Calculated properties

Compound & Symmetry & Case & observed & Method & Remark & ΔE$_f$ [eV atom⁻¹] \\
\hline
TaWS4 & P-6m2 & - & - & r2SCAN meta-GGA & doubtful: it includes the strain energy of another functional's geometry & -1.06 \\
HfZrTi$_2$N$_4$ & Cm, No. 8 & periodic 1/1 multilayer & - & DFT-LDA & - & -2.12 \\
Hg2SSe & P3m1 & - & - & DFT (PBEsol) & doubtful & -0.18 \\
smithsonite (ZnCO$_3$) & R$\bar{3}$c, No. 167 & - & formation enthalpy -812.78 kJ/mol (298.15 K) & DFT (PBEsol) & - & -1.50 \\
TaNb5C3N3 & P31m & 1 + 1 superlattice & - & SevenNet-0 (machine-learned potential) & - & -0.77 \\
Ba2ZnMoO6 & Fm-3m & - & - & revPBE & doubtful: it includes the strain energy of another functional's geometry & -2.09 \\
FeCoSb$_2$PS & Pm, No. 6 & periodic 1/1 multilayer & - & RPBE & doubtful: it includes the strain energy of another functional's geometry & -0.17 \\
TiMoSi$_2$ & P$\bar{6}$m2, No. 187 & - & - & DFT (PBE) & - & -0.37 \\
TiSiS$_4$ & Cmmm, No. 65 & - & - & PET-OMAD-S (machine-learned potential) & - & -0.85 \\
MgSnSe2 & Pm & - & - & DFT (PBE) & doubtful: it includes the strain energy of another functional's geometry & -0.72 \\
Si3GeSn2 & I-4m2 & - & - & DFT (PBEsol) & - & 0.13 \\
HfZrTi$_2$Si$_2$Ge$_2$ & Pm, No. 6 & periodic 1/1 multilayer & - & DFT (PBE) & - & -0.73 \\
HfTiSe$_2$S$_2$ & P3m1, No. 156 & - & - & r2SCAN+D3(BJ) & - & -1.57 \\
TaNbMo2As4 & P-1 & 2 + 2 superlattice & - & TPSS & doubtful: it includes the strain energy of another functional's geometry & -0.39 \\
silver subfluoride (Ag2F) & P-3m1 & - & formation enthalpy -210.9 kJ/mol (298 K) & SevenNet-0 (machine-learned potential) & - & -0.70 \\
tetragonal WSi2 & I4/mmm & - & formation enthalpy -22 kcal/mol, or -0.318 eV/atom (C11 tetragonal) & PET-MAD-S 1.6 (machine-learned potential) & - & -0.31 \\
Ga$_3$SbPAs & Pm, No. 6 & periodic 2/2 multilayer & - & PET-OMat-S (machine-learned potential) & - & -0.26 \\
TiWV2O8 & P2 & 2 + 2 superlattice & - & r2SCAN meta-GGA & - & -2.74 \\
ZrTiSi$_2$ & P2$_1$/m, No. 11 & - & - & DFT (PBEsol) & - & -0.91 \\
MoWSi$_4$ & Pmmn, No. 59 & periodic 2/2 multilayer & - & LAK & doubtful: it includes the strain energy of another functional's geometry & -0.30 \\
Nb$_2$AsP & Pmm2, No. 25 & periodic 1/1 multilayer & - & r2SCAN meta-GGA & - & -0.91 \\
NiPdGe$_2$ & P2$_1$/m, No. 11 & periodic 1/1 multilayer & - & vdW-DF-cx & - & -0.41 \\
CdZnSeTe & P3m1, No. 156 & - & - & MACE-MPA-0+D3(BJ) (machine-learned potential) & - & -0.50 \\
Pt$_6$SbAs & I4mm, No. 107 & periodic 1/1 multilayer & - & PET-OMat-S (machine-learned potential) & - & -0.11 \\
MgZnO$_2$ & P$\bar{6}$m2, No. 187 & - & - & DFT (PBEsol) & - & -2.10 \\
LiGaSe2 & P-3m1 & - & - & PBE+D3 & - & -0.82 \\
Co4AgAuZn2 & P21/m & 2 + 2 superlattice & - & PET-OMat-S (machine-learned potential) & - & 0.18 \\
SrTiO$_3$ & P4mm, No. 99 & - & SrTiO3 (Pm-3m): formation enthalpy -398.9 kcal/mol & DFT (PBE) & - & -3.16 \\
Au2CuPdIn3Sn & Pm & 2 + 2 superlattice & - & DFT (PBEsol) & doubtful: it includes the strain energy of another functional's geometry & -0.21 \\
HfZrGeSiO$_8$ & I$\bar{4}$, No. 82 & periodic 1/1 multilayer & - & DFT (PBE) & - & -2.83 \\
HfZrCN & Pm, No. 6 & periodic 2/2 multilayer & - & DFT (PBE) & - & -1.38 \\
Li$_2$HfTa & Pmm2, No. 25 & - & - & DFT (PBEsol) & - & 0.37 \\